Simulation summary

Within r2SCAN, AgAuIn (I4mm) is found to have an elastic constant (C11) of 87.7 GPa, an elastic constant (C12) of 81.8 GPa, an elastic constant (C13) of 83.8 GPa, an elastic constant (C33) of 175 GPa, an elastic constant (C44) of 26.4 GPa and an elastic constant (C66) of 10.9 GPa.
monoclinic MgH2Se2O8 (P2_1/c, monoclinic) was studied in r2SCAN, where its energy above hull equals 9 meV/atom, its cohesive energy equals 3.77 eV/atom and its density equals 3.24 g/cm³.